DFT results

r²SCAN gives a neutral interstitial F atom in NbMoSeTe3 (P3m1) (24-atom cell, from the pure elements) (remark: doubtful: it includes the strain energy of another functional's geometry) a formation energy E_f of -2.35 eV.

TM predicts that the (100) surface of BaPdP (I41md) (10.9 Å film) has an E_vac − EF of 2.97 eV.

HSE gives BaPdAgZn (R3m) (remark: doubtful: it includes the strain energy of another functional's geometry) an E_f of -0.46 eV/atom.

MS-B86bl gives a 2D slab of silicon monosulfide (Cmc21) (2 layers) an ionization potential of 4.97 eV.

r²SCAN predicts that Pt12HfIn7 (P3m1) (far pair) (remark: doubtful: the reference from which the result counts may be unsound) has a pairwise interaction energy ΔE_int (positive = repulsive) of -0.409 eV.

r²SCAN predicts that Bi substituting for Ir (site 2 of 2) in TaIr (Pmma) (1 in 12) has a substitutional energy of 3.42 eV.

vdW-DF-C09 predicts that the (100) surface of MgAg8In2 (C2/m) (7.2 Å film) has an E_vac − EF of 4.12 eV.

HSE predicts that the (1 1 0) Ir4Rh4Ni surface (I4/mmm) (11.3 Å film) has a calculated band gap Eg of 0.00 eV.

HSE gives a neutral vacant Ba site (12-fold site) in Ba2Ta2O7 (Cmcm) (44-atom cell) (remark: doubtful: the moment doesn't fit the electron count, so bands are partly filled on this k-mesh) a calculated max. energy gap near EF of 4.049 eV, a calculated energy gap between occupied and unoccupied states of 0.000 eV, a net spin magnetisation per cell of 0.500 μ_B and a maximum site-projected spin moment of 0.171 μ_B.

MS-B86bl predicts that Fe3As (Pm-3m) has a total magnetic moment per atom of 1.92 μB/atom.

HSE gives the (1 0 0) KH2MnPO5 surface (Pmn21) (11.3 Å film) (remark: not the ground state) a maximum site-projected spin moment of 4.603 μ_B.

AM05 predicts that a Na-on-Mg substitution in wolframite-type magnesium tungstate (P2/c) (1 in 4) (remark: doubtful: it includes the strain energy of another functional's geometry) has a substitutional energy of 4.28 eV.

HSE predicts that ErPdGa (Pnma) has a calculated band gap Eg of 0.00 eV.

LDA predicts that the (1 0 0) YTaIr2Sb2 surface (Pmn21) (11.2 Å film) (remark: doubtful: it includes the strain energy of another functional's geometry) has a specific surface energy of 1.91 J/m².

HSE gives Mg substituting for Zn in Mn6ZnGeN2 (P4/mmm) (1 in 4) a net spin magnetisation per cell of 88.27 μ_B and a maximum site-projected spin moment of 3.564 μ_B.

GGA-PBEsol predicts that the (1 1 0) Cs5HF4 surface (I4/m) (13.4 Å film) has a specific surface energy of 0.19 J/m².

r²SCAN predicts that In substituting for Ge (4-fold site) in Sr2ScIr4Ge3 (P-4m2) (1 in 12) has a unit-cell parameter a of 4.203 Å, a c-axis lattice parameter of 11.00 Å, a mean dopant–neighbour distance over the 4 closest atoms of 2.891 Å and a change in average atomic volume of 0.519 %.

HSE gives the (1 1 0) Sc2FePt surface (P4/mmm) (11.2 Å film) a total magnetic moment per atom of 0.45 μB/atom.

r²SCAN predicts that the (1 1 0) MgGa2 surface (I4/mmm) (6.4 Å film) (remark: doubtful) has a near-Fermi-level density of states (DOS, window half-width ≈ 0.2 eV) of 0.369 states/eV per atom.

GGA-PBEsol predicts that Hf2AgCu (P4mm) has an E_f of -0.14 eV/atom.

r²SCAN gives Y4RuPt3 (P4/mmm) a near-Fermi-level density of states (DOS, window half-width ≈ 0.4 eV) of 0.416 states/eV per atom.

r²SCAN gives HfZrCTe (P-3m1) a near-Fermi-level density of states (DOS, window half-width ≈ 0.2 eV) of 0.212 states/eV per atom.

GGA-PBEsol gives the (1 1 0) Co2PtCu2 surface (Immm) (8.4 Å film) an E_vac − EF of 5.18 eV.

HSE gives CeNi2Al3 (P6/mmm) a near-Fermi-level density of states (DOS, window half-width ≈ 0.4 eV) of 0.537 states/eV per atom.